Computed values

La3YSn2 in Ibam by r²SCAN -> saturation magnetisation μ_0M_s 0.21 T, P(EF) 39 %
Na2AgCuCl5 in Cmc21 by r2SCAN+U -> saturation magnetisation μ_0M_s 0.056 T, P(EF) -100 %
Mn6Co5Ru in Immm by r²SCAN -> saturation magnetisation μ_0M_s 1.92 T, P(EF) 83 %
Cs2PaU3O12 in R-3m by r²SCAN -> saturation magnetisation μ_0M_s 0.033 T, P(EF) 100 %
Ti4PtBi2 in I4/mcm by r²SCAN -> saturation magnetisation μ_0M_s 0.32 T, P(EF) 98 %
LaNi3Pt2 in P6/mmm by r²SCAN -> saturation magnetisation μ_0M_s 0.23 T, P(EF) -56 %
K2Pa2PuSe6 in C2/m by r2SCAN+rVV10 -> saturation magnetisation μ_0M_s 0.26 T, P(EF) 100 %
BiCu2Br6 in C2/m by r2SCAN+rVV10 -> saturation magnetisation μ_0M_s 0.043 T, P(EF) -98 %
Nb2FePd in P4/mmm by r²SCAN -> saturation magnetisation μ_0M_s 0.27 T, P(EF) 24 %
Rb3LiPa3S8 in R-3m by r2SCAN+rVV10 -> saturation magnetisation μ_0M_s 0.080 T
La2Zn2Ga in C2/m by r²SCAN -> saturation magnetisation μ_0M_s 0.057 T, P(EF) -14 %
C22H36CoN6O12 in P-1 by r2SCAN+rVV10 -> saturation magnetisation μ_0M_s 0.054 T
Fe2Rh5Ge in Pbam by r²SCAN -> saturation magnetisation μ_0M_s 1.07 T, P(EF) 5 %
Nb12AuSn3 in Pmmm by r²SCAN -> saturation magnetisation μ_0M_s 0.021 T, P(EF) 1 %
Ti4GeSe8 in R-3m by r²SCAN -> saturation magnetisation μ_0M_s 0.073 T, P(EF) 73 %
Ni6PtSb in P-6m2 by r²SCAN -> saturation magnetisation μ_0M_s 0.38 T, P(EF) -66 %
Sc6Co5Pt in Cmmm by r²SCAN -> saturation magnetisation μ_0M_s 0.10 T, P(EF) 37 %
Mn3FePt12 in P4/mmm by r²SCAN -> saturation magnetisation μ_0M_s 0.91 T, P(EF) 24 %
Sr2AmSbO6 in P21/c by r²SCAN -> saturation magnetisation μ_0M_s 0.48 T
Ca3Ni4Sn4 in I-43m by r²SCAN -> saturation magnetisation μ_0M_s 0.074 T, P(EF) -22 %
MgVF5 in P21/c by r2SCAN+U -> saturation magnetisation μ_0M_s 0.28 T
La5Zn4Sn in P4/mmm by r²SCAN -> saturation magnetisation μ_0M_s 0.00 T, P(EF) -3 %
Rb2Zn3PuF12 in C2/m by r2SCAN+U -> saturation magnetisation μ_0M_s 0.17 T
Ti4VCo3 in Pmmm by r²SCAN -> saturation magnetisation μ_0M_s 0.001 T, P(EF) -72 %